Computed values

With a collision-limit estimate on ωB97M-V//PBE0-D3(BJ), we obtain for the gas-phase reaction Ta(iBu)F4 → TaF4 + iBu (remark: not checked against measurements) a log10 of an upper bound on the high-pressure rate constant in s⁻¹ at 200 °C of -11.0, a log10 of an upper bound on the high-pressure rate constant in s⁻¹ at 300 °C of -5.6 and a log10 of an upper bound on the high-pressure rate constant in s⁻¹ at 400 °C of -1.8. Calculations on gaseous LaF2 (name: lanthanum difluoride) with r2SCAN-D4//ωB97X-D3(BJ) (remark: not checked against measurements; the ion may have a lower form) yield an adiabatic EA of 0.69 eV and an E(neutral) − E(anion) at the anion's equilibrium geometry of 0.81 eV. Calculations on the H + He system (two neutral atoms in free space) (lowest electronic state found, relative to the separated-atom limit) with scalar-relativistic Hartree-Fock (remark: not checked against measurements) yield an interaction energy ΔE_int at 2 Å of 0.113 eV and an interaction energy ΔE_int at 2.2 Å of 0.059 eV. Calculations on the gas-phase reaction Ru(cyclo[CHCHCHCHN])(EtCp) + Si(NH2)4 → Ru(EtCp)(NH2) + Si(NH2)3(cyclo[NCHCHCHCH]) (second reactant: a molecular model of an amino group; surface modeled: silicon nitride) with ωB97X-D3(BJ) yield a S(TS) − ΣS(isolated starting reactants) at 298 K and 1 bar for step 2 of 2 on the singlet path of -194.7 J/(mol K) and a vibrational zero-point term in H(TS) − H(separated reactants) for elementary step 2 of 2 along the singlet route of 6.6 kJ/mol. With ωB97M-V/SMD//B3LYP-D4 with no outer waters, we obtain for [Ga(OH)(H2O)5]²⁺(aq) (octahedral, S = 0) an intrinsic atomic orbital partial charge on gallium of 1.39 e, a mean IAO charge of the aqua ligands of 0.23 e, an IAO fragment charge of the hydroxido ligand of -0.55 e and a net atomic charge of the most positive H from IAO population analysis of 0.453 e. With ωB97M-V//r2SCAN+rVV10, we obtain for the reaction HfCl3* → HfCl2* + Cl* (further dissociation; following HfCl4 → HfCl3* + Cl*; the grafted Hf is bonded to three N of the surface) on bare β-Si3N4(0001) (1.50 nm² cell) (remark: not checked against measurements) a reaction energy, E(products) − E(reactants) of 0.45 eV. With r2SCAN+rVV10//rev-vdW-DF2, we obtain for the OH adlayer on the Si-terminated (10-11) surface of hexagonal MoSi2 (cell cross-section 1.07 nm^2) (remark: not checked against measurements) an average formation energy per adsorbate at a coverage of 0.9 nm⁻², relative to gas-phase H2O and H2 of -1.33 eV and an average formation energy per adsorbate at a coverage of 9.4 nm⁻², relative to gas-phase H2O and H2 of -1.20 eV. Calculations on the reaction N-H* + Mo(NtBu)2(NMe2)2 → N-Mo(NtBu)2(NMe2)* + HNMe2 (Mo(NtBu)2(NMe2)2 = bis(tert-butylimido)bis(dimethylamido)molybdenum) on NH2/NH3-terminated AlN(0001), with NH2 on 3/4 and NH3 on 1/4 of the topmost Al atoms (1.00 nm² surface unit cell, gas-phase pressure of 10 Pa) with transition-state theory on rev-vdW-DF2//r2SCAN+rVV10 (remark: this method missed its lab check on sticking probabilities; a lower path may exist; the polar slab has an unscreened field) yield a log10 of the reactive sticking probability at 250 °C of -15.3. Calculations on the aqueous cleavage of the Ge-Ge bond of GeH(OH)2-GeH3 (a cluster model of germanium) by OH⁻ (3 further explicit waters, etchant at 1 mol/L, associative path) with ωB97M-V/SMD//B3LYP-D4 (remark: this method missed its lab check) yield a product-complex free energy at 25 °C, referenced to the free reactants of -2.7 kJ/mol. With PBE0-D3(BJ)//ωB97X-D3(BJ) (ωB97X-V for some structures), we obtain for the vapor-phase conversion of Ru(C6H6) into RuH(C6H6)Cl via HCl oxidative addition (remark: the same calculation in ωB97M-V missed its lab check on activation energies; spin-contaminated) an enthalpy of activation at 298 K (singlet pathway, from separated reactants) of -11.0 kJ/mol. With CCSD(T)//PBE0-D3(BJ), we obtain for the gas-phase reaction TaCl4(NHEt) → TaCl4(NH2) + C2H4 (remark: not checked against measurements) a HTS − H_reactants at 298 K, single step of 274.6 kJ/mol. Calculations on substitutional P on the In site in bixbyite In2O3 (defect charge +2, In site with CN = 6, host d(In–O) = 2.13–2.23 Å) with DFT (r2SCAN) yield a mean Bader charge on 2 In atoms at 3.8 Å from the defect centre of 1.91 e and a mean Bader charge on 2 O atoms at 4.3 Å from the defect centre of -1.26 e. With r2SCAN+rVV10, we obtain for AlMeCl2 adsorbed on amorphous HfO2 with 6.7 OH per nm² (undissociated, 0.84 molecules/nm²) (remark: partly dissociated, with a bond stretched by over 18%; one small patch, and a learned potential made the glass) an adsorbate net charge from Bader analysis of 0.12 e and a vacuum energy level shift on adsorption of 0.90 eV. With hybrid DFT (HSE06), we obtain for one N atom replacing one O atom in amorphous In-Ga-Zn oxide (In:Ga:Zn atomic ratio 5:1:3) (site-averaged, EF at the CBM, relative to ½N2 and ½O2) (remark: a learned potential made the glass; not checked against measurements, and a related check on crystals missed) a formation energy of the defect in the +1 charge state of 5.24 eV and a formation energy of the defect in the -1 charge state of 4.18 eV. With r2SCAN on r2SCAN+rVV10 geometries, we obtain for intact adsorbed MeOH on non-crystalline Al2O3 carrying 7.2 OH per nm² of surface (0.90 nm⁻² coverage) (remark: one small patch, and a learned potential made the glass; the surface is metastable, as it has a lower form) an adsorbate-induced vacuum level shift relative to the adsorbate-free surface of -0.64 eV. Calculations on an O atom (bonded to 3 In at 2.06 to 2.13 Å) in low-density a-InGaZnO4 model with ρ = 5.24 g·cm⁻³ (no defects, quench #3) with LAK on r2SCAN geometries (remark: such values missed their lab check; a learned potential made the glass; the sign means little, as η is near 1) yield a ¹⁷O C_Q of -4.53 MHz. With r2SCAN+rVV10, we obtain for the reaction iPrOH → C3H7O* + H* (by C-H scission; iPrOH = isopropanol) on clean W(110) (simulation cell cross-section 1.13 nm²) (remark: not checked against measurements) a ΔE_rxn (separated reactants → adsorbed products) of -1.98 eV. With r2SCAN+rVV10//rev-vdW-DF2, we obtain for *CHCHC(C)O → *CCHC(C)O + *H over Mo(321) (remark: the same calculation in rev-vdW-DF2 missed its lab check) an ETS − EIS, with the adsorbed reactant as initial state of 0.51 eV. With ωB97X-D3(BJ), we obtain for gaseous ZnCl(OSiH3)⁻ (doublet, anion of: chloro(siloxo)zinc) a zero-point energy EZP of 0.800 eV, a lowest harmonic frequency of 44 cm-1 and a maximum harmonic vibrational wavenumber of 2168 cm-1. Calculations on the gas-phase ion-pair formation e⁻ + Ni(MeCp)(allyl) → Ni(MeCp)⁺ + allyl⁻ + e⁻ with ωB97M-V//ωB97X-D3(BJ) (remark: not checked against measurements; the double hybrid and the other functionals disagree; a ground state's spin is unsure) yield a thermodynamic threshold (T = 0 K) of 9.13 eV. Calculations on the reaction Zr* + F* + CH3OH(g) → Zr(OCH3)* + HF(g) at a top Zr atom (originally bonded to already come out onto the surface, 6.4 Å from its site, and has 6 F) on fluorine-terminated m-ZrO2(-111) with a F surface density of 18.0 nm⁻² (rebuilt surface structure, A_cell = 1.33 nm²) with r2SCAN+rVV10 (remark: not checked against measurements; includes a rearrangement of the surface; the surface has many rebuilt forms, and lower ones may exist; the surface is metastable, as it has a lower form) yield a reaction energy for uptake of the ligand of 0.01 eV. With r2SCAN-D4//ωB97X-D3(BJ), we obtain for the gas-phase dissociative ionization e⁻ + SeCl(OMe) → SeCl⁺ + OCH3 + 2 e⁻ (remark: not checked against measurements) a thermodynamic threshold (T = 0 K) of 11.41 eV. Calculations on (Sr, Hf)-codoped w-GaN with Sr on 12.5% and Hf on 12.5% of cation sites (σ = 0, single SQS configuration, Ga36Sr6Hf6N48) with DFT (r2SCAN) (remark: not checked against measurements) yield an a-axis lattice parameter of 3.338 angstrom and a lattice constant c of 5.326 angstrom. With r2SCAN+rVV10//rev-vdW-DF2, we obtain for the reaction Co(acac)2(g) + 2/3 Si3H8(g) → CoSi2(s) + 2 CH3CCH(g) + 2 HCHO(g) + 2 CO(g) + 11/3 H2(g) (acac: acetylacetonate) (remark: this method missed its lab check, putting depositions too far uphill) an electronic energy of reaction of 7.86 eV, a reaction free energy ΔG(T = 200 °C, pi = 1 bar for each gas) of 1.56 eV, a reaction free energy ΔG(T = 300 °C, pi = 1 bar for each gas) of 0.42 eV and a reaction free energy ΔG(T = 400 °C, pi = 1 bar for each gas) of -0.71 eV.